CaZn₂ (P6₃/mmc) was studied in DFT (r2SCAN), where its shear modulus equals 34 GPa and its Young's modulus equals 84 GPa.

Within hybrid DFT (HSE06), AgCdGaS₃ (Cm) is found to have a calculated band gap of 1.54 eV.